Simulation summary

rhombohedral AuAlS2 (gold aluminum sulfide) (R-3m) | r2SCAN | formation energy -0.86 eV per atom